First-principles data

r²SCAN gives tetragonal TiZrSi2Se2 (P4mm, no. 99) (remark: metallic, and in good metals electrons carry most of the heat) a B/G of 1.22, a longitudinal wave speed cL of 4.60 km s⁻¹, a shear wave velocity of 2.88 km s⁻¹, a mean sound speed of 3.17 km s⁻¹, a θ_Debye of 360 K and an amorphous limit of the lattice thermal conductivity of 0.84 W m⁻¹ K⁻¹. r2SCAN+rVV10 shifted to the HSE06 gap predicts that triclinic C8H6BrCl3O (P-1, no. 2) has a 589 nm refractive index along an indicatrix axis inclined at 23° to a of 1.62, an index of refraction at 589 nm along a principal axis tilted 18° from b of 1.91 and a refractive index (589 nm, 17° from c) of 1.97. r²SCAN predicts that Li2La3Pb4 (C2/m) has an average interband ε₂ between 800 and 2500 nm of 21. r²SCAN gives monoclinic Ca2Ir2InGa3 intermetallic (Cm, no. 8) a Ca 3d projected DOS at the Fermi level (states/eV per Ca atom) of 0.30, an Ir 5d projected DOS at the Fermi level (states/eV per Ir atom) of 0.47, an In 5s projected DOS at the Fermi level (states/eV per In atom) of 0.058, an In 5p projected DOS at the Fermi level (states/eV per In atom) of 0.47, a Ga 4s projected DOS at the Fermi level (states/eV per Ga atom) of 0.053 and a Ga 4p projected DOS at the Fermi level (states/eV per Ga atom) of 0.46. r²SCAN gives orthorhombic BaRh2Al3 intermetallic (Cmcm, no. 63) a rigidity modulus of 46.6 GPa, a Young's modulus E of 121 GPa, a lateral contraction ratio ν of 0.30, a density of 5.97 g/cm3, a bulk modulus of 97.6 GPa and an AU of 0.80. r2SCAN+rVV10 predicts that monoclinic cesium potassium indium chloride Cs3K2InCl6 (C2/m, no. 12) has an electron density-of-states effective mass of 1.1 m_0, an effective density of states at the conduction band edge at room temperature of 3e+19 per cm³, an energy difference between the first and second conduction bands of 0.69 eV, a mh* of 3.8 m_0, an effective hole mass for density of states calculations of 4.5 m_0 and a VB effective density of states at room temperature of 2.4e+20 per cm³. r²SCAN predicts that hexagonal strontium gallium aluminum oxide SrGa3Al9O19 (P6_3/mmc, no. 194) has a density of 4.63 g/cm3. r²SCAN predicts that tetragonal barium indium germanide BaIn4Ge2 (P4_2/mnm, no. 136) has an average Bader volume of Ba of 29.1 Å3, an average Bader volume of In of 26.1 Å3 and an average Bader volume of Ge of 28.0 Å3.